DFT results

| Compound | Space group | Functional | Result |
|---|---|---|---|
| Y4Pd2InGe4 | C2/m | r²SCAN | ε″ (interband, 0.5 eV) 39; ε″ (interband, 0.75 eV) 21; ε″ (interband, 1 eV) 16; ε″ (interband, 1.25 eV) 23; ε″ (interband, 1.5 eV) 24; ε″ (interband, 2 eV) 22 |
| ordered CaIrGa1.5Al0.5 | Cm | r²SCAN | NN Ir–Al separation 2.51 angstrom; NN Ir–Ga separation 2.54 angstrom; NN Ca–Ir separation 2.89 angstrom |
| Ti6NbIr5 | Immm | r²SCAN | electron occupation of the 3d subshell per titanium atom 2.8; mean energy of the filled titanium 3d states measured from the Fermi level -2.86 eV; electron occupation of the 4d subshell per niobium atom 4.7; mean energy of the filled niobium 4d states measured from the Fermi level -1.98 eV; electron occupation of the 5d subshell per iridium atom 8.0; mean energy of the filled iridium 5d states measured from the Fermi level -3.88 eV |
| Ba2HfTe4 | P21/m | r²SCAN+rVV10 | ⟨q_Bader⟩(Ba) 1.44 e; ⟨q_Bader⟩(Hf) 1.71 e; ⟨q_Bader⟩(Te) -1.15 e |
| Lu2Ge2O7 | P-1 | HSE06 | calculated bandgap energy 5.46 eV |
| CaIr3P2 | C2/m | r²SCAN | average interband contribution to Im(ε) in the 800–2500 nm range 22 |
| Sn2(PO4)Cl | Ama2 | r²SCAN | average Bader volume of Sn 22.4 Å3; average Bader volume of P 2.8 Å3; average Bader volume of O 15.9 Å3; average Bader volume of Cl 30.3 Å3 |
| Bi2MoO6 | Cmce | r²SCAN | average Bader volume of Bi 18.0 Å3; average Bader volume of Mo 8.4 Å3; average Bader volume of O 12.6 Å3 |